Simulation summary

With MGGAC, we obtain for orthorhombic perovskite potassium niobate a calculated widest gap near the Fermi level of 2.826 eV and a calculated gap between filled and empty levels of 2.826 eV.
Calculations on Ir on the Co site (IrCo) (3-fold site) in Co2O4Rb5 (No. 2) (substitution level 1/8) with PBEsol (remark: doubtful) yield a calculated widest gap near the Fermi level of 0.323 eV.